First-principles data

Co2Ir2NiAg (Amm2)
functional: SevenNet-0 (machine-learned potential)
remark: without LO-TO splitting
top zone-centre optical mode: 231 cm^-1

H<sub>4</sub>CoNBr<sub>3</sub> (#173)
functional: r2SCAN
V/N: 16.6 Å³/atom